Q: What does RPBE on rescaled r2SCAN geometries give for one additional O atom incorporated in an amorphous Ti38B25N37 matrix (single cell, highest saddle point on the lowest-barrier percolation path, Ti neighbors at 1.82, 1.85 and 1.91 Å, no ZPE correction) (remark: not checked against measurements; for H in metallic glasses such barriers are mostly above the measured ones; a learned potential made the glass)?
A: The activation energy of permeability (per atom, from triplet-state O2 gas) is -0.58 eV.

Q: What does r2SCAN on HSE06 geometries give for a pair made of substitutional Zr on the Hf site and a native O interstitial in monoclinic HfO2 in P2_1/c, monoclinic (charge +1, spin 1/2, about C1 symmetry, nucleus: Zr with 8 O at 2.10 to 2.29 Å, part of the defect, 2.18 Å from the atom with the most spin) (remark: this charge is never the stable one; the isotropic part is numerically unsure by about 3 MHz; the isotropic part lacks core polarization; in a test radical the isotropic part was over 25% off the all-electron value)?
A: The ⁹¹Zr Fermi contact term A_iso is 8.72 MHz.

Q: What does hybrid DFT (HSE06) give for interstitial H near the Al2O3/InP(001) interface, the InP being In-terminated (0.3 Å into the InP from interface 2, the lower cation-terminated (001) face of InP against Al2O3, bonded to 1 O at charge +1, bonded to 1 O at charge -1) (remark: one site in one model; shallow levels aren't counted; includes a wider rearrangement of the stack)?
A: The stable charge state for EF from EV to EC in InP is 1 e.

Task: estimate the DFT (r2SCAN) result for an O atom (bonded to 2 In and 1 Ga at 1.83 to 2.09 Å) in amorphous multicomponent oxide with In, Ga and Zn cations in a mole ratio of 2:3:1 (pristine structure from quench run 5) (remark: such values missed their lab check; a learned potential made the glass).
Answer: ¹⁷O quadrupole coupling C_Q (eQV_zz/h) 5.36 MHz and EFG asymmetry parameter η 0.76

Q: What does rev-vdW-DF2//r2SCAN+rVV10 give for the reaction H2O → OH* + H* (dissociative adsorption) on bare Re(0001) surface (surface cell area 1.05 nm²) (remark: not checked against measurements)?
A: The adsorption energy prior to reaction, negative for binding is -0.58 eV and the E(product) − E(separated reactants) is -1.43 eV.

Task: estimate the PW6B95-D3(BJ)//ωB97X-D3(BJ) result for the gas-phase reaction Mo(cyclo[CH2CHCHCHCHCHCH])(CO)2 + Si(CH3)(OSiH3)3 → Mo(cyclo[CH2CHCHCHCHCHCH])(Si(OSiH3)3)(CH3)(CO)2 (second reactant: a molecular model of a methyl; surface modeled: a low-k organosilicate) (remark: not checked against measurements).
Answer: activation enthalpy ΔH‡ at 298 K for the singlet pathway from isolated reactants 3.6 kJ/mol

Q: What does hybrid DFT (HSE06) give for a C vacancy near the interface of SiO2 on 4H-SiC(11-20) (5.3 Å into the 4H-SiC from interface 1, at a site bonded to 4 Si) (remark: one site in one model; this method missed its lab check)?
A: The vertical +1 → 0 trap level referenced to the VBM of 4H-SiC is 2.30 eV, the relaxation energy after the vertical transition from charge +1 to 0 is 0.71 eV, the vertical 0 → +1 trap level referenced to the VBM of 4H-SiC is 0.85 eV, the relaxation energy after the vertical transition from charge 0 to +1 is 0.74 eV and the ΔQ = (Σ mi ΔR_i²)^½ between charge states +1 and 0 is 2.4 amu^½ Å.

Q: What does DFT (r2SCAN) give for a pair made of substitutional vanadium on the Si site and a native C interstitial in 4H-SiC (4H polytype, charge +3, Cs symmetry, local vibrational mode: the 4th highest of 4, mostly of atoms other than the defect's C, in a phonon gap)?
A: The squared amplitude of the mode's normalized mass-weighted eigenvector on one C atom 1.41 Å from the defect's C is 0.49, the kinetic energy distribution (KED) fraction for one silicon atom in the vicinity of the defect is 0.07 and the kinetic energy distribution (KED) fraction for the C atom in the defect is 0.02.

Task: estimate the DD-PBE0 on HSE06 geometries result for a pair made of substitutional Mg on the Al site and substitutional Zr on the Al site in corundum (Al2O3) (charge -1, spin 1/2, about C1 symmetry, nucleus: Al with 6 O at 1.84 to 2.01 Å, 3.52 Å from the atom with the most spin) (remark: the isotropic part lacks core polarization).
Answer: ²⁷Al isotropic hyperfine coupling constant 22.8 MHz and ²⁷Al anisotropic hyperfine constant b (A∥ = a + 2b) 1.33 MHz

Q: What does rev-vdW-DF2 give for the reaction Ir(EtCp)(cod)* + O* → Ir(cyclo[CCH2CH2CHCHCH2CH2CH])(EtCp)* + OH* on Ir(100) (cod: 1,5-cyclooctadiene)?
A: The C-H bond length in the transition state (breaking bond) is 2.07 Å, the r(H···O) of the newly forming bond in the transition structure is 1.01 Å, the absolute value of the transition-state imaginary frequency, frozen slab is 50 1/cm, the Bader charge on the adsorbate in the transition state (net) is -0.17 e and the zero-point vibrational energy correction to the forward reaction barrier is -0.09 eV.

Q: What does rev-vdW-DF2 give for the AlH(CH3)2Cl* → AlH(CH3)2* + Cl* step on the (101) face of Al/Cu-terminated θ-CuAl2 (remark: this method missed its lab check; a bond is so stretched that an adsorbate may be little more than its pieces)?
A: The forward activation barrier from the adsorbed reactant is 0.28 eV.

Task: estimate the DFT (r2SCAN) result for an O atom (bonded to 1 In, 2 Ga and 1 Zn; 3.92 Å from the defect) at an O vacancy holding one H (charge +1; as H on metal; the missing O was bonded to 3 In and 1 Zn; nearest metals In at 2.2 Å, In at 2.5 Å, Zn at 2.5 Å, In at 2.5 Å and In at 3.0 Å) in amorphous In-Ga-Zn oxide (In:Ga:Zn = 1:3:6) (remark: not checked against measurements; a learned potential made the glass; without the cell's charged background, about 0.2 eV higher per unit of positive charge; with the core hole its sign may differ).
Answer: ΔEB(O 1s, initial state) with respect to the pristine-film O average 0.99 eV and O 1s binding energy shift in the initial-state approximation, relative to the same atom without the defect 0.08 eV

Q: What does RPBE on r2SCAN geometries give for an extra Si atom in amorphous Hf41Si11N48 (relaxed from the largest voids, mean over sites) (remark: the same calculation in r2SCAN missed its lab check; a learned potential made the glass; other atoms move most in some hops; single hops understate the barrier to diffusion)?
A: The lowest hopping barrier (single jump) is 0.84 eV and the solution energy at the saddle point of the lowest-barrier hop, relative to bulk Si is 1.78 eV.

Q: What does rev-vdW-DF2 give for Sn adatom on free-standing monolayer InSe (remark: not checked against measurements)?
A: The binding energy of the free neutral atom to the sheet (positive if bound) is 1.54 eV.

Q: What does r2SCAN+rVV10 give for initially bare InP(110), after adsorbing 10.9 H per nm² (1.47 nm² cell) (remark: a rebuilt layer, which a real surface needn't reach; this method missed its lab check on level shifts)?
A: The ΔV_vac relative to the unmodified surface, referenced to the bulk-like potential in the slab interior is -0.72 eV.

Q: What does r2SCAN ΔSCF on r2SCAN+rVV10 geometries give for a Si atom (bonded to 4 O) of intact adsorbed Si(OEt)4 on dehydrated a-SiO2 surface carrying free OH groups (1.4 per nm²) alongside strained, exposed Si atoms (0.69 nm⁻² coverage) (remark: its lab check passed, but had no case like this; one small patch, and a learned potential made the glass; the surface is metastable, as it has a lower form; at best metastable, as a reacted form is lower)?
A: The binding energy Eb of the silicon 2p3/2 level with respect to the vacuum level of the surface without adsorbates (calibrated to one measured line) is 109.01 eV, the Si 2p3/2 relative binding energy (substrate line set to zero) is 0.20 eV, the Si 2p3/2 XPS shift due to initial-state effects, measured from the substrate's own peak is 0.21 eV and the relaxation contribution to the Si 2p3/2 chemical shift with respect to the substrate peak is -0.01 eV.

Task: estimate the DFT (r2SCAN) result for N1 Zr1 in Fm-3m, cubic ((110)[1-10] shear superimposed on a constant hydrostatic tensile stress of 2 GPa, other stress components relaxed, stress and strain relative to the hydrostatic state) (remark: not checked against measurements; in r2SCAN an instability sets in before the peak).
Answer: ideal shear strength (ISS) taken as the first peak in true stress 25.0 GPa and γ_eng at τ_peak 17.5 %

Task: estimate the ωB97M-V//ωB97X-D3(BJ) result for gaseous Cr(CO)3 (name: tricarbonylchromium) (remark: a ground state's spin is unsure).
Answer: EA (adiabatic) 1.11 eV

Q: What does LAK on r2SCAN geometries give for a Zn atom (bonded to 4 O and 1 H; to 4 O without the defect; 1.74 Å from the defect) at an O vacancy holding one H (charge -1; as H on metal; the missing O was bonded to 1 In and 2 Zn; nearest metals Zn at 1.7 Å, Zn at 1.9 Å, In at 2.1 Å, Zn at 3.3 Å and Zn at 3.5 Å) in a-InZnO (In:Zn = 1:1) (remark: such values missed their lab check; a learned potential made the glass; it may ionize in a larger cell; metals trap two of the electrons, and in HSE06 such forms are almost never as stable as charge +1)?
A: The nuclear quadrupole coupling constant C_Q of ⁶⁷Zn is -23.4 MHz.

Q: What does PBE0-D3(BJ)/SMD//B3LYP-D4 give for the rupture of the Si–N linkage of Si(NHSiH3)(NH2)2-NH2, a molecular model of silicon nitride, by F⁻ together with NH4⁺ in aqueous medium (1 M pre-complexed etchant, +3 explicit H2O, associative route) (remark: this method missed its lab check)?
A: The G(reactant complex) − G(separated reactants) at 25 °C is 20.0 kJ/mol, the first transition-state free energy referenced to the reactants at infinite separation (silicon–fluorine bond formation, 25 °C) is 43.0 kJ/mol, the ΔGIM relative to the sum of the isolated reactants (adduct intermediate, T = 25 °C) is -18.6 kJ/mol, the relative free energy of TS2 at 25 °C (Si-N cleavage, separated reactants taken as zero) is 7.2 kJ/mol and the Gibbs energy ΔG of the post-reactive complex relative to the reactants at infinite separation (25 °C) is -54.7 kJ/mol.

Q: What does transition-state theory on PBEsol with r2SCAN+rVV10's prefactor give for a single Au adatom at a close-packed step of Pt(100) (remark: the same calculation in r2SCAN+rVV10 missed its lab check on barriers)?
A: The Γ_hop per path on the terrace at 25 °C is 2.7 s⁻¹, the Γ_hop per path on the terrace at 100 °C is 650 s⁻¹, the Γ_hop per path on the terrace at 250 °C is 340000 s⁻¹ and the Γ_hop per path on the terrace at 400 °C is 1.1e+07 s⁻¹.

Task: estimate the HSE06 on r2SCAN geometries result for an O atom (bonded to 4 In; 3.54 Å from the defect) at interstitial H (charge -1; as H on metal; nearest metals In at 1.8 Å, In at 2.0 Å, In at 2.1 Å, Ga at 3.2 Å and In at 3.5 Å) in a-InGaO (In:Ga = 2:1) (remark: such values missed their lab check; a learned potential made the glass; usually not the lowest form at this charge).
Answer: ¹⁷O quadrupole coupling C_Q (eQV_zz/h) 1.93 MHz

Task: estimate the r2SCAN-D4//ωB97X-D3(BJ) result for the gas-phase dissociative ionization e⁻ + Fe(dmbd)(CO)3 → Fe(dmbd)(CO)2 + CO⁺ + 2 e⁻ (dmbd: 2,3-dimethylbutadiene) (remark: not checked against measurements; the double hybrid and the other functionals disagree; a ground state's spin is unsure).
Answer: thermochemical threshold Eth(0 K) 16.12 eV

Q: What does hybrid DFT (HSE06) give for a pair made of substitutional C and a Fe interstitial in Si (spin magnetic moments of 3 and 2 μB in charge states +1 and 0, respectively, metastable in charge state +1) (remark: the pair isn't bound at some charges; from an extrapolated curve; such barriers missed their lab check, and real ones can be far lower)?
A: The classical barrier to hole trapping by the defect in charge state 0, from configuration-coordinate curves is 0.98 eV.